Compound & Symmetry & Method & Remark & Result \\
\hline
Ti2Cr2AlC3(10-12) & #194 & DFT (PBEsol) & - & work function 4.1 eV \\
Ti3N4 & Fd-3m & r2SCAN meta-GGA & - & heat of formation -1.6 eV per atom \\
ThFeC & #131 & DFT (PBEsol) & - & ρ 10.14 g/cm³; ΔE vs. competing phases 35 meV per atom; DOS at the Fermi level 0.47 per eV per atom \\
Si2Sb2Te & #13 & r2SCAN+rVV10 & - & heat of formation 0.0 eV per atom \\
InRhTiO5 & #2 & r2SCAN+U & - & volume 11 Å3/atom \\
MnScTi4Se12 & #162 & r2SCAN+rVV10 & the magnetic order is undecided & total magnetic moment per atom 0.0 Bohr magnetons per atom \\
ordered Sc0.8Al0.2N & #156 & r2SCAN meta-GGA & - & volume 11 Å3/atom \\
CsSrSi2NH6F22 & #1 & r2SCAN meta-GGA & - & total magnetic moment per atom 0.0 Bohr magnetons per atom \\
Mn2Co3Si(100) & #65 & r2SCAN meta-GGA & - & work function 4.5 eV \\
CuGe2O5 & #58 & r2SCAN meta-GGA & - & volume 12 Å3/atom \\
ScMoN3 & #12 & r2SCAN meta-GGA & - & volume 13 Å3/atom \\
RuPoBr6 & #166 & r2SCAN+rVV10 & - & ρ 4.30 g/cm³; ΔE vs. competing phases 107 meV per atom; crystal binding energy relative to isolated atoms 2.60 eV per atom \\
Pa2Sn4O9 & #87 & r2SCAN meta-GGA & - & shear modulus G 21 GPa; tensile modulus 55 GPa \\
Bi2Fe2O5 & #46 & r2SCAN+U+rVV10 & - & heat of formation -1.3 eV per atom \\
CeThO4 & #166 & r2SCAN meta-GGA & - & volume 14 Å3/atom \\
TiTa2AgZnSn2Ge & Pm & r2SCAN meta-GGA & - & ρ 9.64 g/cm³; ΔE vs. competing phases 115 meV per atom; crystal binding energy relative to isolated atoms 4.57 eV per atom; DOS at the Fermi level 0.39 per eV per atom \\